CaCN₂ (R3̄m)
functional: r2SCAN meta-GGA
ε_elec from r2SCAN: 3.18

Hg₂CdCl₄ (C2/m)
functional: r2SCAN meta-GGA
ε_elec from r2SCAN: 4.23

Sn3O4 (P21/c)
functional: r2SCAN meta-GGA
ε_elec from r2SCAN: 5.62

LiZn₃AsSe₂ (Imm2)
functional: r2SCAN meta-GGA
ε_elec from r2SCAN: 7.59